- bond scission in Ni(C2H5)Cl* to give NiCl* and C2H5* on the NiAl(100) facet: non-spin-polarized r²SCAN+rVV10//rev-vdW-DF2 (remark: the same calculation in rev-vdW-DF2 missed its lab check; these minima needn't be the lowest) activation barrier of the forward step, referenced to the local minimum just before the saddle point 0.586 eV, intrinsic reverse barrier from the local minimum adjoining the transition state on the product side 0.575 eV
- the reaction CH3CH(CH3)CH(CH3)CH3* → CH3CH(CH3)C(CH3)CH3* + H* on RuAl(110): non-spin-polarized r²SCAN+rVV10//rev-vdW-DF2 (remark: the same calculation in rev-vdW-DF2 missed its lab check; these minima needn't be the lowest) activation barrier of the forward step, referenced to the local minimum just before the saddle point 0.965 eV, intrinsic reverse barrier from the local minimum adjoining the transition state on the product side 0.555 eV
- reaction N(CH3)2* → CH3NCH2* + H* on D023-ZrAl3(110): non-spin-polarized r²SCAN+rVV10//rev-vdW-DF2 (remark: the same calculation in rev-vdW-DF2 missed its lab check; these minima needn't be the lowest) activation barrier of the forward step, referenced to the local minimum just before the saddle point 1.673 eV, intrinsic reverse barrier from the local minimum adjoining the transition state on the product side 0.032 eV
- bond scission in SiCl2N(CH3)2* to give N(CH3)2* and SiCl2* on the CoSi2(110) facet: non-spin-polarized r²SCAN+rVV10//rev-vdW-DF2 (remark: the same calculation in rev-vdW-DF2 missed its lab check; these minima needn't be the lowest) activation barrier of the forward step, referenced to the local minimum just before the saddle point 0.357 eV, intrinsic reverse barrier from the local minimum adjoining the transition state on the product side 0.830 eV